Computed values

| crystal | symmetry | system | method | result |
|---|---|---|---|---|
| W$_{3}$Ti$_{2}$N$_{5}$ | #187 | neutral W-site vacancy (VW) (site 1 of 2), relative to the pure elements, supercell of 40 atoms | DFT (PBEsol) | formation energy 3.00 eV |
| SnPb$_{4}$S$_{5}$(110) surface | #87 | film 6.6 angstroms in thickness | WC | electron affinity 3.22 eV |